{"formula": "substrate-free Hf0.5Zr0.5O2 film 7 cation layers thick, cut parallel to the (201) plane of the antipolar Pbca crystal", "case": "clean slab, Hf and Zr on alternating planes, indexed to a 10.0 × 5.2 × 5.1 Å bulk cell", "xc": "r2SCAN+rVV10", "remark": "the same calculation in HSE06 missed its lab check; the k-mesh can miss a band edge", "ionisation energy (from the bulk band edge, face with the higher vacuum level) [eV]": 6.45, "ionisation energy (from the bulk band edge, face with the lower vacuum level) [eV]": 6.41}